Calculated properties

Nb4OTe9I4 (C2/c, no. 15) was studied in r²SCAN+rVV10, where its me* (DOS) equals 3.8 mₑ, its Nc at 300 K equals 1.9e+20 cm^-3, its CB1–CB2 separation equals 0.00 eV, its mh* equals 1.1 mₑ, its density of states effective mass of holes equals 2.0 mₑ and its Nv at 300 K equals 7.2e+19 cm^-3.
HfP2Se6 (Fdd2, no. 43) was studied in r²SCAN+rVV10, where its hole mass parallel to the c-axis equals 1.0 mₑ, its effective hole mass parallel to a equals 3.3 mₑ and its m*h,b equals 3.3 mₑ.
Tl3MgHg2F9 (P-3m1, no. 164) was studied in r²SCAN shifted to the HSE06 gap, where its long-wavelength limit of the optical refractive index n∞ equals 1.79, its electronic contribution to the dielectric constant equals 3.20, its index of refraction at 589 nm equals 1.82, its optical birefringence (λ → ∞) equals 0.003, its birefringence at a wavelength of 589 nm equals 0.003 and its Vd equals 32.
Within r2SCAN meta-GGA, skutterudite LaOs4P12 is found to have a ħω_p of 1.71 eV, a r.m.s. Fermi speed of 2.38 ×10⁵ m/s and a figure of merit ρ0λ of 43.7 ×10⁻¹⁶ Ω m².